First-principles data

Formula, Symmetry, Case, Method, WF [eV]
Sn3CGe2 (11-20), No. 156, 6.2 Å thick film, DFT-PBE, 4.39
Pt2CdSn (11-20), No. 187, 4.1 Å thick film, DFT-PBE, 4.52
D022 titanium trialuminide (100), -, 7.6 Å thick film, DFT-PBE, 4.35
AlCu (11-20), No. 166, 8.2 Å thick film, DFT-PBEsol, 4.51
HfPtSi (001), No. 62, 15.0 Å thick film, r2SCAN+D3(BJ)-ATM, 4.20
NbTiO4 (100), No. 65, 13.4 Å thick film, DFT-PBEsol, 4.76
NiBNBi, No. 129, "freestanding sheet, 1-layer-thick film", PBE+D3(BJ), 3.41
IrPtSi2 (100), No. 31, 5.3 Å thick film, DFT (LDA), 5.12